{"formula": "MoPt4Si6V", "sg": "Pm", "case": "neutral vacancy on the Si sublattice (site 4 of 6), pure-element reservoirs, 24-atom supercell", "xc": "PET-OMat-S (machine-learned potential)", "E_form [eV]": 2.20}
{"formula": "LaZnAl", "sg": "P4/nmm", "case": "In substituting for Al, 1 in 8", "xc": "r2SCAN+SOC", "average DOS within approximately ±0.4 eV of the Fermi level [states/eV per atom]": 0.722}
{"formula": "AsNa3Sb2Sr3", "sg": "P-62m", "xc": "MS0", "average volume per atom [Å^3/atom]": 30.6}
{"formula": "Ag4MgY3", "sg": "P4/mmm", "case": "substitutional Cu impurity at the Ag site, sublattice concentration 1/16", "xc": "PBEsol", "substitution energy [eV]": 0.34}
{"formula": "MoNb7", "sg": "P4/mmm", "case": "neutral antisite Mo on the Nb sublattice (site 2 of 4), 32-atom supercell", "xc": "HISS", "average DOS within approximately ±0.4 eV of the Fermi level [states/eV per atom]": 1.020}
{"formula": "IrLa6Te2", "sg": "P31m", "xc": "HSE06", "average DOS within approximately ±0.4 eV of the Fermi level [states/eV per atom]": 0.802}
{"formula": "Pd2TiZn", "sg": "I4/mmm", "case": "substitutional Cd impurity at the Zn site, Cd doping level: 20%", "xc": "r2SCAN+D3(BJ)", "remark": "doubtful: the average over energy may be far from the value at the Fermi level itself, and can even change the other way", "average DOS within approximately ±0.4 eV of the Fermi level [states/eV per atom]": 0.707}
{"formula": "Ba2CaMnO6", "sg": "Fm-3m", "case": "Ru substituting for Mn, 1 in 4", "xc": "r2SCAN", "average DOS within approximately ±0.4 eV of the Fermi level [states/eV per atom]": 0.698, "near-EF spin polarization [%]": 66.04, "net μ_spin per cell [μ_B]": 5.003, "highest spin moment of any atom [μ_B]": 2.295}
{"formula": "AgCu3Sb4Sr2", "sg": "P-4m2", "case": "neutral vacancy on the Sb sublattice (site 1 of 3), 30-atom supercell", "xc": "r2SCAN", "average outward displacement of the defect's nearest neighbors [Å]": 0.115, "max. displacement of host atoms [Å]": 0.162}
{"formula": "Au4Ca5In", "sg": "P4/mmm", "case": "substitutional Pt impurity at the Au site (site 2 of 2), sublattice concentration 1/16", "xc": "SCAN+rVV10", "remark": "doubtful: it includes the strain energy of another functional's geometry", "substitution energy [eV]": -0.05}
{"formula": "FeNi9Pt2", "sg": "P4/mmm", "xc": "BEEF-vdW", "average DOS within approximately ±0.4 eV of the Fermi level [states/eV per atom]": 1.227, "near-EF spin polarization [%]": -55.48, "highest spin moment of any atom [μ_B]": 2.887}
{"formula": "zinc metatitanate (ZnTiO3)", "sg": "Cmc2_1", "case": "(010)-oriented surface, film 6.8 angstroms in thickness", "xc": "r2SCAN+rVV10", "ionisation energy [eV]": 6.67}